DFT results

r²SCAN gives Cu3CaGe (Cmcm) a density of states at the Fermi level of 0.43 per eV per atom.